Simulation summary

When tetragonal CsPbBrCl2 (P4/mmm, tetragonal) (-1% biaxial strain in the (100) plane) is calculated with DFT-r2SCAN, the electron effective mass m* is 0.22 m_e. We ran DFT-PBE on cubic perovskite BaZrO3 (+0.75% uniaxial strain along [001]) and found that its electron effective mass m* is 0.50 m_e. We ran DFT (LDA) on In3GaP4 (R3m) and found that its electron effective mass m* is 0.07 m_e. We ran DFT (LDA) on monoclinic Li2GaInO4 (C2/m, monoclinic) and found that its electron effective mass m* is 0.36 m_e. When orthorhombic Cd2Be2S3Se (Pmm2, orthorhombic) is calculated with PBE+D3, the electron effective mass m* is 0.21 m_e. We ran DFT-PBE on trigonal In3AlGa2N6 (P31m, trigonal) (+3% uniaxial strain along [0001], other dimensions held) and found that its electron effective mass m* is 0.08 m_e. When hexagonal SrTiO3 (P6_3/mmc, hexagonal) (+2% uniaxial strain along [1-100]) is calculated with DFT-PBEsol, the electron effective mass m* is 0.66 m_e. Measurements on SrTiO3 (phase not stated) find an electron mass of 4.9 m_e (5.3e+20 carriers per cm³, 4.2 K, density-of-states, all ellipsoids, n-type hydrogen-reduced, magnetic susceptibility). We ran DFT-PBE on trigonal LaBiAl2O6 (P-3m1, trigonal) (on the lattice of LaYAl2O6) and found that its electron effective mass m* is 0.47 m_e. When TiSiO4 (F-43m) is calculated with DFT-PBE, the electron effective mass m* is 3.73 m_e. When monoclinic Pb2ZrSnSe6 (Cm, monoclinic) (+2.25% shear strain between [100] and [010]) is calculated with LAK, the electron effective mass m* is 0.67 m_e. When hexagonal BeZnS2 (P-6m2, hexagonal) is calculated with DFT (LDA), the electron effective mass m* is 0.27 m_e. We ran DFT-PBE on cubic TiO2 (Fd-3m, cubic) (at 3 GPa) and found that its electron effective mass m* is 0.93 m_e. Measurements on TiO2 (anatase, I41/amd) at ambient pressure find an electron mass of 1 m_e (smallest effective mass, slightly oxygen-deficient). When tetragonal InGa3Al2N6 (P-4m2, tetragonal) is calculated with DFT-PBE, the electron effective mass m* is 0.19 m_e. We ran DFT-PBEsol on Hf2ZrSiO8 (I-4m2) (-0.75% biaxial strain in the (001) plane) and found that its electron effective mass m* is 0.57 m_e. We ran DFT-PBEsol on tetragonal KMgYN2 (P-4m2, tetragonal) (at 3 GPa) and found that its electron effective mass m* is 0.33 m_e. When hexagonal Sc2GaAlO6 (P-6m2, hexagonal) is calculated with DFT-PBEsol, the electron effective mass m* is 0.54 m_e. We ran BLYP on hexagonal Al2BN3 (P6_3mc, hexagonal) and found that its electron effective mass m* is 0.37 m_e. We ran GLLB-SC on GeSiO4 (Cmmm) (at 4 GPa) and found that its electron effective mass m* is 0.39 m_e. We ran PBE+D3(BJ) on tetragonal KLiHI (P4mm, tetragonal) (+1.5% biaxial strain in the (100) plane) (remark: doubtful) and found that its electron effective mass m* is 0.65 m_e. We ran DFT-r2SCAN on hexagonal MgZn4O5 (P6_3mc, hexagonal) and found that its electron effective mass m* is 0.24 m_e. When Pb2ZrSnO6 (Pmm2) is calculated with revPBE, the electron effective mass m* is 0.47 m_e. When rhombohedral MgBi2TiO6 (R3, rhombohedral) is calculated with AM05, the electron effective mass m* is 0.81 m_e. We ran DFT-PBE on tetragonal Sc3InAlN5 (I4mm, tetragonal) (+1% biaxial strain in the (110) plane) and found that its electron effective mass m* is 0.25 m_e. We ran DFT-PBEsol on tetragonal Cs2PbCdCl6 (P4/mmm, tetragonal) (+1% biaxial strain in the (001) plane, other dimensions held) and found that its electron effective mass m* is 0.37 m_e. When In2SeS (P21/m) is calculated with DFT (LDA) (remark: doubtful: the gap is so narrow that the bands may be inverted), the electron effective mass m* is 0.18 m_e. When tetragonal HfZr3O8 (I-42m, tetragonal) (+1.5% biaxial strain in the (110) plane, other dimensions held) is calculated with DFT-r2SCAN, the electron effective mass m* is 0.87 m_e. We ran rev-vdW-DF2 on tetragonal HfZrO4 (P-4m2, tetragonal) (at 4 GPa) and found that its electron effective mass m* is 0.87 m_e. When InAl5P6 (Cm) (-3% uniaxial strain along [010], other dimensions held) is calculated with DFT-PBE (remark: doubtful), the electron effective mass m* is 0.35 m_e. We ran DFT-PBEsol on monoclinic GeSi2N4 (Cc, monoclinic) (-2.25% biaxial strain in the (001) plane) and found that its electron effective mass m* is 0.77 m_e. We ran DFT (LDA) on monoclinic Si5GeN8 (Pm, monoclinic) (+2.4% uniaxial strain along [010], other dimensions held) and found that its electron effective mass m* is 0.50 m_e. We ran r²SCAN+D3(BJ) on tetragonal Ca2AlTaO6 (P4/mmm, tetragonal) (remark: doubtful) and found that its electron effective mass m* is 0.42 m_e. When a sheet of MoSe2 (+1.2% uniaxial strain in its plane, at right angles to a shortest lattice vector) is calculated with DFT (LDA), the electron effective mass m* is 0.53 m_e.